Computed values

With r2SCAN+rVV10, we obtain for the ligand transfer F* + AlCl(CH3)2 → CH3* + AlFCl(CH3), which hands CH3 to a top Al atom (originally bonded to 6 F; already with 2 CH3 in place of as many F) on six-coordinate site of α-AlF3(01-12) (1.92 nm² supercell) a zero-point correction to the adsorption energy before reaction of 0.03 eV.
Calculations on the reaction O-SnCl3* + H2O → O-SnCl2(OH)* + HCl (co-reactant's ligand exchange; following O-H* + SnCl4 → O-SnCl3* + HCl; the grafted Sn is bonded to one O and two OH of the surface) on hydroxylated β-Ga2O3(010), with 5.8 terminal OH and 5.8 bridging OH per nm² (1.37 nm² cell) with r2SCAN+rVV10 yield a zero-point energy correction to the adsorption energy before reaction of 0.14 eV and a ΔE_ZPE of the overall reaction, from separated reactants to separated products of -0.06 eV.
With r2SCAN+rVV10, we obtain for the etch step *Ir + *OH + HF(g) → *Ir-F + H2O(g) (HF turning OH into H2O; once the site has reacted with 1 HF) on pristine IrO2(110) surface (1.20 nm² supercell) a zero-point correction to the adsorption energy before reaction of 0.08 eV.
With r2SCAN+rVV10, we obtain for the reaction Ga(CH3)3(g) → Ga(CH3)2* + CH3* (dissociative adsorption) at two neighbouring atoms of a step's edge (bare Si and bare Si) on otherwise H-covered Si(001)-2×1 with unrebonded SB steps (4.73 nm² cell) (remark: its electronic state is in doubt) a zero-point energy correction to the adsorption energy before reaction of 0.01 eV.
Calculations on the reaction SiH4 → SiH3* + H* (dissociative adsorption) on bare Co(0001) (0.84 nm² cell) with r2SCAN+rVV10 yield a zero-point energy correction to the adsorption energy before reaction of -0.05 eV and a change in the product's energy relative to the separated reactants on including ZPE of -0.03 eV.
With r2SCAN+rVV10, we obtain for the reaction N-H* + Hf(NMe2)4 → N-Hf(NMe2)3* + HNMe2 (first ligand exchange) on θ-TaN(0001) terminated by a full layer of NH at the sites of the next N layer (0.89 nm² supercell) (remark: its electronic state is in doubt) a zero-point energy correction to the adsorption energy before reaction of 0.01 eV and a ΔE_ZPE of the overall reaction, from separated reactants to separated products of 0.03 eV.
Calculations on the ligand transfer F* + AlCl(CH3)2 → Cl* + AlF(CH3)2, which hands Cl to a top La atom (originally bonded to 9 F; already with 2 Cl in place of as many F) on (0001)-oriented LaF3 surface (1.33 nm² supercell) with r2SCAN+rVV10 yield a zero-point correction to the adsorption energy before reaction of 0.06 eV and a zero-point contribution to the reaction energy with reactants and products both at infinite separation of 0.01 eV.
Calculations on the ligand transfer F* + SnCl2 → Cl* + SnFCl, which hands Cl to a top Hf atom (originally bonded to 5 F and 3 O) on fluorinated monoclinic HfO2(-111) surface at a F coverage of 18.3 nm⁻² (1.31 nm² supercell) with r2SCAN+rVV10 (remark: the starting site has a lower form; the surface is metastable, as it has a lower form) yield a zero-point correction to the adsorption energy before reaction of 0.03 eV.
With r2SCAN+rVV10, we obtain for the reaction O-ZnCl* + H2O → O-Zn(OH)* + HCl (co-reactant's ligand exchange; following O-H* + ZnCl2 → O-ZnCl* + HCl; the grafted Zn is bonded to one O and one OH of the surface) on hydroxylated rutile SnO2(110) with 4.7 terminal and 4.7 bridging OH groups per nm² (1.29 nm² supercell) (remark: sensitive to the slab's thickness) a zero-point energy correction to the adsorption energy before reaction of 0.07 eV.
With r2SCAN+rVV10, we obtain for the reaction La-O-H* + Zr(NMe2)4 → La-O-Zr(NMe2)3* + HNMe2 (next cycle's ligand exchange; following O-H* + LaCp3 → O-La(C5H5)2* + CpH and then O-La(C5H5)2* + H2O → O-La(C5H5)(OH)* + CpH and then O-La(C5H5)(OH)* + H2O → O-La(OH)2* + CpH; the grafted La is bonded to two O and two OH of the surface) on α-cristobalite SiO2(101) slab with 4.9 single Si–OH groups per square nanometer of surface (cell area 1.63 nm²) (remark: includes a rearrangement of the surface; other bonds change too; the starting surface has a lower form) a zero-point energy correction to the adsorption energy before reaction of 0.06 eV.
Calculations on the etch step *AlF + *O + HCl(g) → *AlF-Cl + *O-H (HCl splitting its H-Cl bond) on fluorinated α-Al2O3(1-102) with 8.2 terminal and 8.2 bridging F per nm² (at a site with one Al that starts bonded to O at 1.83, O at 1.85, O at 1.88, O at 1.94, O at 2.00 and F at 1.93 Å, 1.22 nm² cell) with r2SCAN+rVV10 (remark: the surface is metastable, as it has a lower form) yield a ZPE correction to the reactant adsorption energy of 0.07 eV.
With r2SCAN+rVV10, we obtain for the reaction NH2N(CH3)2(g) → NH2* + N(CH3)2* (dissociative adsorption; NH2 goes to the Sb atom and N(CH3)2 to the Ga atom) at two bonded surface atoms (bare Ga and bare Sb) on clean GaSb(110) (1.58 nm² cell) a zero-point energy correction to the adsorption energy before reaction of 0.08 eV and a change in the product's energy relative to the separated reactants on including ZPE of -0.01 eV.